Calculated properties

Compound, Symmetry, Case, Theory, Result
rhombohedral palladium nickel silicide PdNiSi4, R-3m, -, WC, density of states within about 0.4 eV of the Fermi energy 0.321 states/eV per atom
tetragonal Pb3SnSeTe3, P4/mmm, "P substituting for Se, site fraction 1/4", r2SCAN, calculated energy gap between occupied and unoccupied states 0.000 eV